DFT results

1. amorphous In-Ga mixed oxide with a molar In-to-Ga ratio of 1:5, Ga atom (bonded to 5 O; 3.67 Å from the defect) at interstitial H (charge -1; as a hydroxyl; nearest metals Ga at 2.4 Å, Ga at 2.6 Å, Ga at 2.7 Å, Ga at 2.7 Å and Ga at 2.8 Å): HSE06 on r2SCAN geometries (remark: such values missed their lab check; a learned potential made the glass; metals trap two of the electrons, and in HSE06 such forms are almost never as stable as charge +1) quadrupole coupling C_Q of ⁷¹Ga 11.7 MHz
2. amorphous Ga-Zn oxide (Ga:Zn = 2:1), Ga atom (bonded to 5 O; 4.00 Å from the defect) at interstitial H (charge -1; as a hydroxyl; nearest metals Zn at 2.3 Å, Ga at 2.4 Å, Ga at 2.5 Å, Zn at 2.6 Å and Ga at 3.3 Å): r2SCAN (remark: such values missed their lab check; a learned potential made the glass; it may ionize in a larger cell; metals trap two of the electrons) quadrupole coupling C_Q of ⁷¹Ga 9.9 MHz, field-gradient asymmetry η 0.57
3. amorphous Ga-Zn mixed oxide with a molar Ga-to-Zn ratio of 1:1, Ga atom (bonded to 4 O; 3.15 Å from the defect) at an O vacancy (charge +2; the missing O was bonded to 1 Ga and 2 Zn; nearest metals Ga at 2.3 Å, Zn at 2.4 Å, Zn at 2.9 Å, Ga at 2.9 Å and Ga at 3.1 Å): r2SCAN (remark: such values missed their lab check; a learned potential made the glass) quadrupole coupling C_Q of ⁷¹Ga 7.7 MHz, field-gradient asymmetry η 0.18
4. amorphous mixed oxide of indium, gallium and zinc in the atomic proportions 1:4:1, Ga atom (bonded to 5 O at 1.88 to 2.08 Å), quenched sample no. 3, free of defects: r2SCAN with semicore states (remark: such values missed their lab check; a learned potential made the glass) quadrupole coupling C_Q of ⁷¹Ga 13.7 MHz
5. amorphous Ga2O3, Ga atom (neighbours O at 1.87, 1.87 and 1.87 Å; H at 1.52 Å; nearest metal Ga at 2.94 Å; 1.52 Å from the defect) at an O vacancy holding one H (charge -1; as H on metal; the missing O was bonded to 3 Ga; nearest metals Ga at 1.6 Å, Ga at 1.9 Å, Ga at 2.1 Å, Ga at 3.2 Å and Ga at 3.4 Å): HSE06 on r2SCAN geometries (remark: such values missed their lab check; a learned potential made the glass; metals trap two of the electrons) quadrupole coupling C_Q of ⁷¹Ga -32.5 MHz, field-gradient asymmetry η 0.79
6. amorphous In-Ga mixed oxide with a molar In-to-Ga ratio of 1:1, Ga atom (bonded to 4 O at 1.85 to 1.89 Å) (the lower in coupling of 2 such), quenched sample no. 5, free of defects: r2SCAN with semicore states (remark: such values missed their lab check; a learned potential made the glass) quadrupole coupling C_Q of ⁷¹Ga -10.6 MHz
7. amorphous mixed oxide of indium, gallium and zinc in the atomic proportions 3:2:1, Ga atom (bonded to 4 O; 3.49 Å from the defect) at an O vacancy (charge +2; the missing O was bonded to 1 In, 1 Ga and 1 Zn; nearest metals Ga at 2.2 Å, In at 2.5 Å, Zn at 2.6 Å, In at 3.1 Å and Ga at 3.5 Å): HSE06 on r2SCAN geometries (remark: such values missed their lab check; a learned potential made the glass) quadrupole coupling C_Q of ⁷¹Ga -24.6 MHz
8. amorphous In-Ga oxide (In:Ga = 1:2), Ga atom (bonded to 4 O at 1.80 to 1.89 Å), defect-free, quenched sample 5: LAK on r2SCAN geometries (remark: such values missed their lab check; a learned potential made the glass) quadrupole coupling C_Q of ⁷¹Ga -17.6 MHz
9. amorphous mixed oxide of indium, gallium and zinc in the atomic proportions 2:3:1, Ga atom (bonded to 5 O at 1.86 to 2.07 Å), quenched sample no. 6, free of defects: r2SCAN with semicore states (remark: such values missed their lab check; a learned potential made the glass) quadrupole coupling C_Q of ⁷¹Ga 13.3 MHz
10. amorphous Ga-Zn oxide (Ga:Zn = 5:1), Ga atom (bonded to 5 O; 3.55 Å from the defect) at an O vacancy (charge +2; the missing O was bonded to 3 Ga; nearest metals Ga at 1.8 Å, Ga at 2.0 Å, Ga at 2.4 Å, Ga at 3.2 Å and Ga at 3.2 Å): HSE06 on r2SCAN geometries (remark: such values missed their lab check; a learned potential made the glass; the sign means little, as η is near 1) quadrupole coupling C_Q of ⁷¹Ga -16.5 MHz
11. amorphous Ga-Zn mixed oxide with a molar Ga-to-Zn ratio of 1:2, Ga atom (bonded to 4 O; 3.21 Å from the defect) at an O vacancy (charge 0; the missing O was bonded to 1 Ga and 2 Zn; nearest metals Ga at 1.5 Å, Zn at 1.5 Å, Zn at 2.1 Å, Ga at 3.2 Å and Zn at 3.4 Å): LAK on r2SCAN geometries (remark: such values missed their lab check; a learned potential made the glass; the sign means little, as η is near 1) quadrupole coupling C_Q of ⁷¹Ga 18.8 MHz
12. amorphous In-Ga mixed oxide with a molar In-to-Ga ratio of 2:1, Ga atom (bonded to 6 O; 2.57 Å from the defect) at an O vacancy holding two H (charge +2; as one H on metal and a hydroxyl; the missing O was bonded to 2 In and 2 Ga; nearest metals Ga at 1.8 Å, Ga at 1.9 Å, In at 2.7 Å, In at 3.2 Å and Ga at 3.5 Å): HSE06 on r2SCAN geometries (remark: such values missed their lab check; a learned potential made the glass; includes a lasting rearrangement of the glass) quadrupole coupling C_Q of ⁷¹Ga 5.6 MHz